{"compound": "free-standing HfO2 slab (parent phase: polar orthorhombic Pca21, orientation: (101), cation layers: 8)", "system": "polar c axis, 1 NH substituting for O per face in a 36 Å² surface cell", "method": "r2SCAN+rVV10", "remark": "not checked against measurements; it may have no barrier to the lower form; only metastable", "mean bond length of N bound to 4 cations (inside the film) [Å]": 2.11, "mean Bader charge of N bound to 4 cations (inside the film) [e]": -1.66}